When samarium-doped Hf<sub>0.5</sub>Zr<sub>0.5</sub>O<sub>2</sub> in the polar Pca2_1 phase, Sm on 6.25% of cation sites with compensating V_O on 1.56% of O sites (stress-free, one Hf<sub>15</sub>Zr<sub>15</sub>Sm<sub>2</sub>O<sub>63</sub> SQS, monodomain, 1 = long axis, 3 = polarization direction with fluorite as the nonpolar reference) is calculated with r2SCAN (remark: not checked against measurements), the piezoelectric stress coefficient e<sub>33</sub> is -1.39 C/m², the piezoelectric stress coefficient e<sub>31</sub> is -1.68 C/m², the piezoelectric stress coefficient e<sub>32</sub> is -1.66 C/m², the piezoelectric stress coefficient e<sub>15</sub> is -0.28 C/m² and the piezoelectric stress coefficient e<sub>24</sub> is 0.64 C/m². When La- and Nb-codoped o-HfO<sub>2</sub> (Pca2₁), La at 3.12% and Nb at 3.12% of the cation sublattice (stress-free, one Hf<sub>30</sub>LaNbO<sub>64</sub> SQS, monodomain, 1 = long axis, 3 = polarization direction with fluorite as the nonpolar reference) is calculated with r2SCAN (remark: not checked against measurements), the piezoelectric stress coefficient e<sub>33</sub> is -1.39 C/m², the piezoelectric stress coefficient e<sub>31</sub> is -2.16 C/m², the piezoelectric stress coefficient e<sub>32</sub> is -1.52 C/m², the piezoelectric stress coefficient e<sub>15</sub> is -0.33 C/m² and the piezoelectric stress coefficient e<sub>24</sub> is 0.67 C/m². When wurtzite AlN alloyed with Nd at 4.17% of the cation sites (zero pressure, one Al<sub>46</sub>Nd<sub>2</sub>N<sub>48</sub> SQS, single-domain state) is calculated with r2SCAN+rVV10 (remark: not checked against measurements), the piezoelectric stress coefficient e<sub>33</sub> is 1.52 C/m², the piezoelectric stress coefficient e<sub>31</sub> is -0.58 C/m², the piezoelectric stress coefficient e<sub>15</sub> is -0.38 C/m² and the effective e<sub>31</sub> of a clamped film is -1.04 C/m². We ran HSE06 on the polar o-phase of HfO<sub>2</sub> (space group Pca2_1) doped with Mo at 6.25% of cation sites and charge-balanced by vacancies on 3.12% of cation sites (stress-free, one Hf<sub>29</sub>Mo<sub>2</sub>O<sub>64</sub> SQS, monodomain, 1 = long axis, 3 = polarization direction with fluorite as the nonpolar reference) (remark: not checked against measurements) and found that its piezoelectric stress coefficient e<sub>33</sub> is -1.90 C/m², its piezoelectric stress coefficient e<sub>31</sub> is -3.39 C/m², its piezoelectric stress coefficient e<sub>32</sub> is -2.29 C/m², its piezoelectric stress coefficient e<sub>15</sub> is -0.52 C/m² and its piezoelectric stress coefficient e<sub>24</sub> is 0.29 C/m². We ran r2SCAN+rVV10 on wurtzite AlN alloyed with Gd at 16.7% of the cation sites ((0001) film, ε<sub>xx</sub> = ε<sub>yy</sub> = +1%, single SQS cell (Al<sub>40</sub>Gd<sub>8</sub>N<sub>48</sub>), single ferroelectric domain) (remark: not checked against measurements) and found that its piezoelectric stress coefficient e<sub>33</sub> is 1.77 C/m², its piezoelectric stress coefficient e<sub>31</sub> is -0.64 C/m², its piezoelectric stress coefficient e<sub>15</sub> is -0.34 C/m² and its effective e<sub>31</sub> of a clamped film is -1.34 C/m². We ran r2SCAN+rVV10 on polar orthorhombic (Pca21) ZrO2 with Y on 6.25% of the cation sites and compensating vacancies on 1.56% of the O sites ((001) film at +1% biaxial strain, one quasi-random Zr30Y2O63 cell, single domain, axis 1 the long one and 3 along the polarization as counted from fluorite) (remark: not checked against measurements) and found that its piezoelectric stress coefficient e<sub>33</sub> is -1.79 C/m², its piezoelectric stress coefficient e<sub>31</sub> is -1.86 C/m², its piezoelectric stress coefficient e<sub>32</sub> is -1.85 C/m², its piezoelectric stress coefficient e<sub>15</sub> is -0.31 C/m² and its piezoelectric stress coefficient e<sub>24</sub> is 0.63 C/m². When polar orthorhombic (Pca21) ZrO2 with La on 6.25% of the cation sites, Ge on 3.12% of the cation sites and compensating vacancies on 1.56% of the O sites (stress-free, one quasi-random Zr29La2GeO63 cell, single domain, axis 1 the long one and 3 along the polarization as counted from fluorite) is calculated with r2SCAN (remark: not checked against measurements), the piezoelectric stress coefficient e<sub>33</sub> is -0.98 C/m², the piezoelectric stress coefficient e<sub>31</sub> is -1.25 C/m², the piezoelectric stress coefficient e<sub>32</sub> is -1.41 C/m², the piezoelectric stress coefficient e<sub>15</sub> is 0.21 C/m² and the piezoelectric stress coefficient e<sub>24</sub> is 0.60 C/m². When Mg- and W-codoped o-Hf<sub>0.5</sub>Zr<sub>0.5</sub>O<sub>2</sub> (Pca2₁), Mg at 3.12% and W at 3.12% of the cation sublattice (stress-free, one Hf<sub>15</sub>Zr<sub>15</sub>MgWO<sub>64</sub> SQS, monodomain, 1 = long axis, 3 = polarization direction with fluorite as the nonpolar reference) is calculated with r2SCAN+rVV10 (remark: not checked against measurements), the piezoelectric stress coefficient e<sub>33</sub> is -1.60 C/m², the piezoelectric stress coefficient e<sub>31</sub> is -2.02 C/m², the piezoelectric stress coefficient e<sub>32</sub> is -1.71 C/m², the piezoelectric stress coefficient e<sub>15</sub> is -0.32 C/m² and the piezoelectric stress coefficient e<sub>24</sub> is 0.66 C/m². We ran r2SCAN on polar orthorhombic (Pca21) Hf<sub>0.5</sub>Zr<sub>0.5</sub>O<sub>2</sub> with Ti on 6.25% of the cation sites (one Hf<sub>15</sub>Zr<sub>15</sub>Ti<sub>2</sub>O<sub>64</sub> quasi-random supercell as a single-domain (111) film, equibiaxial strain of 0%, Voigt axes set with 1 on the long axis and 3 on the polarization vector counted from the fluorite structure) (remark: not checked against measurements) and found that its piezoelectric stress coefficient e<sub>33</sub> is -1.87 C/m², its piezoelectric stress coefficient e<sub>31</sub> is -3.09 C/m², its piezoelectric stress coefficient e<sub>32</sub> is -2.25 C/m², its piezoelectric stress coefficient e<sub>15</sub> is -0.56 C/m² and its piezoelectric stress coefficient e<sub>24</sub> is 0.60 C/m². When AlN (wurtzite), Ca content 16.7% and Sn content 16.7% of cation sites (zero pressure, one Al<sub>32</sub>Ca<sub>8</sub>Sn<sub>8</sub>N<sub>48</sub> SQS, single-domain state) is calculated with r2SCAN (remark: not checked against measurements), the piezoelectric stress coefficient e<sub>33</sub> is 1.33 C/m², the piezoelectric stress coefficient e<sub>31</sub> is -0.62 C/m², the piezoelectric stress coefficient e<sub>15</sub> is -0.36 C/m² and the effective e<sub>31</sub> of a clamped film is -1.13 C/m². We ran r2SCAN+rVV10 on polar orthorhombic (Pca21) HfO2 with Ti on 6.25% of the cation sites ((001) film at +1% biaxial strain, one quasi-random Hf30Ti2O64 cell, single domain, axis 1 the long one and 3 along the polarization as counted from fluorite) (remark: not checked against measurements) and found that its piezoelectric stress coefficient e<sub>33</sub> is -2.07 C/m², its piezoelectric stress coefficient e<sub>31</sub> is -3.20 C/m², its piezoelectric stress coefficient e<sub>32</sub> is -2.11 C/m², its piezoelectric stress coefficient e<sub>15</sub> is -0.60 C/m² and its piezoelectric stress coefficient e<sub>24</sub> is 0.48 C/m². We ran LDA on polar orthorhombic (Pca21) HfO<sub>2</sub> with Ti on 12.5% of the cation sites (one Hf<sub>28</sub>Ti<sub>4</sub>O<sub>64</sub> quasi-random supercell as a single-domain (111) film, equibiaxial strain of 0%, Voigt axes set with 1 on the long axis and 3 on the polarization vector counted from the fluorite structure) (remark: not checked against measurements) and found that its piezoelectric stress coefficient e<sub>33</sub> is -1.60 C/m², its piezoelectric stress coefficient e<sub>31</sub> is -1.90 C/m², its piezoelectric stress coefficient e<sub>32</sub> is -1.66 C/m², its piezoelectric stress coefficient e<sub>15</sub> is -0.34 C/m² and its piezoelectric stress coefficient e<sub>24</sub> is 0.81 C/m². When polar orthorhombic (Pca21) ZrO<sub>2</sub> with Ti on 12.5% of the cation sites (one Zr<sub>28</sub>Ti<sub>4</sub>O<sub>64</sub> quasi-random supercell as a single-domain (001) film, equibiaxial strain of +2%, Voigt axes set with 1 on the long axis and 3 on the polarization vector counted from the fluorite structure) is calculated with r2SCAN+rVV10 (remark: not checked against measurements; the polar phase is strongly distorted), the piezoelectric stress coefficient e<sub>33</sub> is -3.74 C/m², the piezoelectric stress coefficient e<sub>31</sub> is -5.49 C/m², the piezoelectric stress coefficient e<sub>32</sub> is -4.11 C/m², the piezoelectric stress coefficient e<sub>15</sub> is -0.52 C/m² and the piezoelectric stress coefficient e<sub>24</sub> is 0.50 C/m². When erbium-doped HfO<sub>2</sub> in the polar Pca2_1 phase, Er on 18.8% of cation sites with compensating V_O on 4.69% of O sites (stress-free, one Hf<sub>26</sub>Er<sub>6</sub>O<sub>61</sub> SQS, monodomain, 1 = long axis, 3 = polarization direction with fluorite as the nonpolar reference) is calculated with HSE06 (remark: not checked against measurements; the polar phase is strongly distorted; functionals disagree widely), the piezoelectric stress coefficient e<sub>33</sub> is -0.01 C/m². We ran PBEsol on wurtzite Al<sub>0.83</sub>Sc<sub>0.17</sub>N alloyed with Gd at 2.08% of the cation sites (zero pressure, one Al<sub>39</sub>Sc<sub>8</sub>GdN<sub>48</sub> SQS, single-domain state) (remark: not checked against measurements) and found that its piezoelectric stress coefficient e<sub>33</sub> is 2.02 C/m², its piezoelectric stress coefficient e<sub>31</sub> is -0.69 C/m², its piezoelectric stress coefficient e<sub>15</sub> is -0.33 C/m² and its effective e<sub>31</sub> of a clamped film is -1.67 C/m². When wurtzite Al0.67Sc0.33N with In on 12.5% of the cation sites (stress-free, one quasi-random Al26Sc16In6N48 cell, single domain) is calculated with PBEsol (remark: not checked against measurements), the piezoelectric stress coefficient e<sub>33</sub> is 2.41 C/m², the piezoelectric stress coefficient e<sub>31</sub> is -0.71 C/m², the piezoelectric stress coefficient e<sub>15</sub> is -0.27 C/m² and the effective e<sub>31</sub> of a clamped film is -2.30 C/m². We ran LDA on polar orthorhombic (Pca21) ZrO2 with Mg on 3.12% of the cation sites and Nb on 6.25% of the cation sites (stress-free, one quasi-random Zr29Nb2MgO64 cell, single domain, axis 1 the long one and 3 along the polarization as counted from fluorite) (remark: not checked against measurements) and found that its piezoelectric stress coefficient e<sub>33</sub> is -1.80 C/m², its piezoelectric stress coefficient e<sub>31</sub> is -1.37 C/m², its piezoelectric stress coefficient e<sub>32</sub> is -1.76 C/m², its piezoelectric stress coefficient e<sub>15</sub> is -0.20 C/m² and its piezoelectric stress coefficient e<sub>24</sub> is 0.79 C/m². We ran LDA on wurtzite BeO alloyed with Zn at 16.7% of the cation sites (zero pressure, one Be<sub>40</sub>Zn<sub>8</sub>O<sub>48</sub> SQS, single-domain state) (remark: not checked against measurements) and found that its piezoelectric stress coefficient e<sub>33</sub> is 0.61 C/m², its piezoelectric stress coefficient e<sub>31</sub> is -0.35 C/m², its piezoelectric stress coefficient e<sub>15</sub> is -0.19 C/m² and its effective e<sub>31</sub> of a clamped film is -0.52 C/m². When wurtzite Al<sub>0.67</sub>Sc<sub>0.33</sub>N alloyed with Gd at 2.08% of the cation sites (zero pressure, one Al<sub>31</sub>Sc<sub>16</sub>GdN<sub>48</sub> SQS, single-domain state) is calculated with HSE06 (remark: not checked against measurements), the piezoelectric stress coefficient e<sub>33</sub> is 2.54 C/m², the piezoelectric stress coefficient e<sub>31</sub> is -0.71 C/m², the piezoelectric stress coefficient e<sub>15</sub> is -0.25 C/m² and the effective e<sub>31</sub> of a clamped film is -2.36 C/m². We ran r2SCAN+rVV10 on wurtzite AlN with B on 6.25% of the cation sites (stress-free, one quasi-random Al45B3N48 cell, single domain) (remark: not checked against measurements) and found that its piezoelectric stress coefficient e<sub>33</sub> is 1.43 C/m², its piezoelectric stress coefficient e<sub>31</sub> is -0.55 C/m², its piezoelectric stress coefficient e<sub>15</sub> is -0.26 C/m² and its effective e<sub>31</sub> of a clamped film is -0.95 C/m². We ran PBEsol on AlN (wurtzite), Zn content 16.7% and Hf content 16.7% of cation sites ((0001) film, ε<sub>xx</sub> = ε<sub>yy</sub> = +3%, single SQS cell (Al<sub>32</sub>Zn<sub>8</sub>Hf<sub>8</sub>N<sub>48</sub>), single ferroelectric domain) (remark: not checked against measurements) and found that its piezoelectric stress coefficient e<sub>33</sub> is 3.23 C/m², its piezoelectric stress coefficient e<sub>31</sub> is -0.53 C/m², its piezoelectric stress coefficient e<sub>15</sub> is -0.13 C/m² and its effective e<sub>31</sub> of a clamped film is -2.66 C/m². When wurtzite Zn<sub>0.67</sub>Mg<sub>0.33</sub>O alloyed with Sr at 8.33% of the cation sites (zero pressure, one Zn<sub>28</sub>Mg<sub>16</sub>Sr<sub>4</sub>O<sub>48</sub> SQS, single-domain state) is calculated with PBEsol (remark: not checked against measurements), the piezoelectric stress coefficient e<sub>33</sub> is 1.51 C/m², the piezoelectric stress coefficient e<sub>31</sub> is -0.56 C/m², the piezoelectric stress coefficient e<sub>15</sub> is -0.48 C/m² and the effective e<sub>31</sub> of a clamped film is -1.45 C/m². When phosphorus-substituted AlN in the wurtzite structure at an anion-site concentration of 8.33% (σ = 0, Al<sub>48</sub>P<sub>4</sub>N<sub>44</sub> supercell, monodomain) is calculated with LDA (remark: not checked against measurements), the piezoelectric stress coefficient e<sub>33</sub> is 1.66 C/m², the piezoelectric stress coefficient e<sub>31</sub> is -0.56 C/m², the piezoelectric stress coefficient e<sub>15</sub> is -0.33 C/m² and the effective e<sub>31</sub> of a clamped film is -1.04 C/m². When the polar Pca2₁ phase of HfO<sub>2</sub> with 12.5 cat.% Y and F on 6.25% of anion sites (stress-free, one Hf<sub>28</sub>Y<sub>4</sub>O<sub>60</sub>F<sub>4</sub> SQS, monodomain, 1 = long axis, 3 = polarization direction with fluorite as the nonpolar reference) is calculated with PBEsol (remark: not checked against measurements), the piezoelectric stress coefficient e<sub>33</sub> is -1.08 C/m², the piezoelectric stress coefficient e<sub>31</sub> is -1.09 C/m², the piezoelectric stress coefficient e<sub>32</sub> is -1.14 C/m², the piezoelectric stress coefficient e<sub>15</sub> is -0.13 C/m² and the piezoelectric stress coefficient e<sub>24</sub> is 0.63 C/m². When polar orthorhombic (Pca21) Hf0.5Zr0.5O2 with Fe on 6.25% of the cation sites and compensating vacancies on 1.56% of the O sites (stress-free, one quasi-random Hf15Zr15Fe2O63 cell, single domain, axis 1 the long one and 3 along the polarization as counted from fluorite) is calculated with HSE06 (remark: not checked against measurements), the piezoelectric stress coefficient e<sub>33</sub> is -1.47 C/m², the piezoelectric stress coefficient e<sub>31</sub> is -2.28 C/m², the piezoelectric stress coefficient e<sub>32</sub> is -1.72 C/m², the piezoelectric stress coefficient e<sub>15</sub> is -0.35 C/m² and the piezoelectric stress coefficient e<sub>24</sub> is 0.58 C/m². We ran r2SCAN on polar orthorhombic (Pca21) ZrO<sub>2</sub> with Ce on 12.5% of the cation sites (one Zr<sub>28</sub>Ce<sub>4</sub>O<sub>64</sub> quasi-random supercell as a single-domain (001) film, equibiaxial strain of +2%, Voigt axes set with 1 on the long axis and 3 on the polarization vector counted from the fluorite structure) (remark: not checked against measurements) and found that its piezoelectric stress coefficient e<sub>33</sub> is -2.36 C/m², its piezoelectric stress coefficient e<sub>31</sub> is -3.52 C/m², its piezoelectric stress coefficient e<sub>32</sub> is -2.26 C/m², its piezoelectric stress coefficient e<sub>15</sub> is -0.56 C/m² and its piezoelectric stress coefficient e<sub>24</sub> is 0.51 C/m². We ran LDA on wurtzite Al<sub>0.75</sub>Sc<sub>0.25</sub>N alloyed with B at 12.5% of the cation sites (zero pressure, one Al<sub>30</sub>Sc<sub>12</sub>B<sub>6</sub>N<sub>48</sub> SQS, single-domain state) (remark: not checked against measurements) and found that its piezoelectric stress coefficient e<sub>33</sub> is 3.16 C/m², its piezoelectric stress coefficient e<sub>31</sub> is -0.67 C/m², its piezoelectric stress coefficient e<sub>15</sub> is -0.22 C/m² and its effective e<sub>31</sub> of a clamped film is -2.65 C/m². We ran PBEsol on wurtzite ZnO (stress-free, single domain) and found that its piezoelectric stress coefficient e<sub>33</sub> is 1.25 C/m², its piezoelectric stress coefficient e<sub>31</sub> is -0.65 C/m², its piezoelectric stress coefficient e<sub>15</sub> is -0.50 C/m² and its effective e<sub>31</sub> of a clamped film is -1.28 C/m². We ran HSE06 on non-centrosymmetric orthorhombic ZrO<sub>2</sub> (Pca2_1) with a cation-site Y fraction of 12.5%, a compensating O-site vacancy fraction of 3.12% and dopant clustering on adjacent sites (σ = 0, Zr<sub>28</sub>Y<sub>4</sub>O<sub>62</sub> simulation cell, monodomain, direction 1 = longest axis, direction 3 = +P defined from the fluorite structure) (remark: not checked against measurements; the polar phase is strongly distorted) and found that its piezoelectric stress coefficient e<sub>33</sub> is 0.00 C/m², its piezoelectric stress coefficient e<sub>31</sub> is -0.68 C/m², its piezoelectric stress coefficient e<sub>32</sub> is -0.97 C/m², its piezoelectric stress coefficient e<sub>15</sub> is 0.09 C/m² and its piezoelectric stress coefficient e<sub>24</sub> is 0.80 C/m². When charge-compensated Gd/Ti co-doped polar orthorhombic HfO<sub>2</sub> (Pca2_1) with Gd on 6.25% and Ti on 3.12% of cation sites and vacancies on 1.56% of O sites (stress-free, one Hf<sub>29</sub>Gd<sub>2</sub>TiO<sub>63</sub> SQS, monodomain, 1 = long axis, 3 = polarization direction with fluorite as the nonpolar reference) is calculated with r2SCAN+rVV10 (remark: not checked against measurements), the piezoelectric stress coefficient e<sub>33</sub> is -1.18 C/m², the piezoelectric stress coefficient e<sub>31</sub> is -1.46 C/m², the piezoelectric stress coefficient e<sub>32</sub> is -1.29 C/m², the piezoelectric stress coefficient e<sub>15</sub> is -0.17 C/m² and the piezoelectric stress coefficient e<sub>24</sub> is 0.69 C/m². When GaN (wurtzite), Mg content 4.17% and Ge content 4.17% of cation sites (zero pressure, one Ga<sub>44</sub>Mg<sub>2</sub>Ge<sub>2</sub>N<sub>48</sub> SQS, single-domain state) is calculated with PBEsol (remark: not checked against measurements), the piezoelectric stress coefficient e<sub>33</sub> is 0.77 C/m², the piezoelectric stress coefficient e<sub>31</sub> is -0.43 C/m², the piezoelectric stress coefficient e<sub>15</sub> is -0.30 C/m² and the effective e<sub>31</sub> of a clamped film is -0.62 C/m². We ran PBEsol on Lu- and Ta-codoped o-Hf<sub>0.5</sub>Zr<sub>0.5</sub>O<sub>2</sub> (Pca2₁), Lu at 3.12% and Ta at 3.12% of the cation sublattice (stress-free, one Hf<sub>15</sub>Zr<sub>15</sub>LuTaO<sub>64</sub> SQS, monodomain, 1 = long axis, 3 = polarization direction with fluorite as the nonpolar reference) (remark: not checked against measurements) and found that its piezoelectric stress coefficient e<sub>33</sub> is -1.43 C/m², its piezoelectric stress coefficient e<sub>31</sub> is -1.63 C/m², its piezoelectric stress coefficient e<sub>32</sub> is -1.57 C/m², its piezoelectric stress coefficient e<sub>15</sub> is -0.25 C/m² and its piezoelectric stress coefficient e<sub>24</sub> is 0.73 C/m².